Calculated properties

Crystal & Symmetry & Theory & Result \\
\hline
Ag$_3$TlCl$_2$F$_6$ & C2/m & HSE06 & calculated minimum direct energy gap 0.75 eV; calculated electronic band gap E$_g$ with SOC included 0.65 eV \\
RbTlMgCl4 & P21/m & r²SCAN+rVV10 & E above hull 55 meV per atom; cohesive energy (E$_{coh}$) 3.40 eV atom⁻¹; theoretical density 3.67 g/cm³; ΔH$_f$ (incl. SOC) -1.914 eV atom⁻¹ \\
C$_{22}$H$_{24}$N$_2$NiO$_8$ & P$\bar{1}$ & r²SCAN+rVV10 & onset of opposite-spin states below the top of the valence band 0.21 eV; energy of the other spin channel's band edge above the conduction band minimum 0.02 eV \\
AlZn$_3$Ca$_2$ & Cm & r2SCAN & absorption cross section per particle volume (C$_{abs}$/V) for a small sphere immersed in water, 400 to 700 nm 20 μm²/μm³; absorption cross section per particle volume (C$_{abs}$/V) for a small sphere immersed in water, 700 to 1350 nm 4.5 μm²/μm³ \\
LaNaCs$_2$Cl$_6$ & C2/m & r²SCAN+rVV10 & volume per atom 32.3 Å3/atom \\
CuIr$_5$Y$_6$ & Immm & r2SCAN & electronic density of states N(E$_F$) with SO coupling 0.42 per eV per atom; atomisation energy per atom including spin-orbit effects 5.79 eV atom⁻¹ \\
Ca2Ag2Zn15 & R-3m & r2SCAN & lightness (L*) 86; CIE 1976 a* coordinate 0.00; b* coordinate in CIELAB colour space -1; C*$_{ab}$ 1 \\
CuSrPS$_4$ & I$\bar{4}$ & r²SCAN+rVV10 & B$_0$ 35 GPa \\
Li2PbGeSe4 & Cm & r²SCAN shifted to the HSE06 gap & refractive index n (λ → ∞) 2.70; ε$_∞$ 7.30; real refractive index (589 nm) 3.02; optical birefringence (λ → ∞) 0.085; birefringence (λ = 589 nm) 0.157; lowest photon energy with direct absorption coefficient α$_{dir}$ ≥ 1 μm⁻¹ 2.70 eV \\
Au$_2$CuMg$_3$ & Cmmm & r2SCAN & B$_0$ 87 GPa \\
CdKB$_3$O$_6$ & C2/c & r2SCAN & B$_0$ 45 GPa \\
BiBa$_3$N$_2$ & Cmcm & r²SCAN+rVV10 & hole effective mass along the c axis 0.55 mₑ; hole effective mass along the b axis 9.9 mₑ; hole effective mass along [100] 15 mₑ \\
In$_2$Se & C2/m & r²SCAN+rVV10 & formation energy -0.38 eV atom⁻¹ \\
HfTiCSe & P63mc & r2SCAN & reflectivity for light of wavelength 450 nm 30 %; reflectivity for light of wavelength 550 nm 37 %; reflectivity for light of wavelength 633 nm 47 %; reflectivity for light of wavelength 650 nm 49 % \\
CuPd$_{14}$Sb & Amm2 & r2SCAN & modulus of the antimony nuclear quadrupole coupling e²Qq/h 57.8 MHz; position of the highest-frequency peak in the antimony NQR spectrum 15.7 MHz \\
In$_8$Ag$_3$Sr$_3$ & Immm & r2SCAN & ρλ product along the least favorable axis 32.6 ×10⁻¹⁶ Ω m² \\